[optPBE-vdW] ScTi2NbO7 [No. 63]: calculated band gap = 0.00 eV
[TM] NaInAs [C2/m] (remark: doubtful: it includes the strain energy of another functional's geometry): formation enthalpy = -0.33 eV/atom